formula  symmetry  case  method  remark  result
S7TeVW3  No. 1  -  HSEsol  doubtful  DOS within ~0.4 eV of EF 0.220 states/eV per atom
Hf8C3N4  C2/m  -  OFR2  -  DOS within ~0.4 eV of EF 0.245 states/eV per atom
tetragonal C2Y  -  Na on the Y site, substituted fraction x = 1/8  HSE06 hybrid DFT  -  substitution energy 2.7 eV
Na4InBr5  -  (100) film, about 14 Å thick ({310} on the underlying cubic axes), with Ag for the outermost Na  HSE06 hybrid DFT  -  calculated lowest direct bandgap 2.982 eV
AlInSe3  No. 160  ultrathin sheet, 1 monolayer  PET-OMAD-S+D3(BJ) (machine-learned potential)  -  ΔHf -0.5 eV atom⁻¹
Ag5In2Sn2  No. 2  (001)-oriented surface, 11.2 Å thick  r2SCAN meta-GGA  -  DOS within ~0.2 eV of EF 0.304 states/eV per atom
Al3Co  No. 164  (11-20)-oriented surface, 8.4 Å thick  BLYP  -  net magnetic moment μ 0.1 Bohr magnetons per atom
Cl6LiTiTl2  No. 148  -  r2SCAN meta-GGA  doubtful: the run may have ended in a false, metastable or unconverged electronic or spin state  DOS within ~0.4 eV of EF 0.289 states/eV per atom; near-EF spin polarization 99.95 %; largest on-site spin moment 0.880 μ_B
SrScIn  -  (100) film, about 7 Å thick (on the ordered crystal's own axes), with Mg for the outermost In  r2SCAN meta-GGA  -  DOS within ~0.2 eV of EF 1.248 states/eV per atom
O11Ta2W2  No. 166  ultrathin sheet, 1 monolayer  GGA-PBEsol  doubtful: it includes the strain energy of another functional's geometry  ΔHf -2.5 eV atom⁻¹
Ni5Pt3Zr  No. 44  -  SevenNet-0 (machine-learned potential)  -  VRH shear modulus G 56.22 GPa; VRH Young's modulus 155.0 GPa; highest phonon frequency at q = 0 for the cell used in the calculation 217.7 cm^-1; energy relative to the composition-weighted average of ZrPt8 and ZrNi8 in their I4/mmm forms -48.99 meV/atom; isotropic Poisson ratio (VRH) 0.379; vL (polycrystal) 4.690 km/s
AgCaSe4SrY  No. 10  -  vdW-DF  -  volume per atom 28 A^3/atom